Computed values

## Zr5Pb3 on diamond(110)
DFT-r2SCAN results
specific interfacial energy: 2.86 J/m^2

## Ti(10-10)/RuGa₂(010) interface
r2SCAN+rVV10 with HSE06 band edges results
remark: this method failed a lab check: a barrier's change between two metals on one substrate
Schottky barrier to the conduction band: 0.72 eV
Schottky barrier to the valence band: -0.13 eV

## LaRh₂(110)/NaHF₂(11-20)
r2SCAN+rVV10 results
shortest interatomic distance across the interface: 1.73 angstrom
dipole potential step across the interface: 1.14 eV

## CuGaTe₂(110) on a cubic CdSe(110) substrate
r2SCAN+rVV10 with HSE06 band edges results
barrier height for holes going from CuGaTe₂ to CdSe: 1.07 eV